{"formula": "Sc₃LuLi₄C₂O₄", "sg": "R-3m", "xc": "r2SCAN meta-GGA", "theoretical least direct gap [eV]": 0.79}
{"formula": "YSb3Se6", "sg": "Pmn21", "xc": "r2SCAN meta-GGA", "theoretical least direct gap [eV]": 1.04}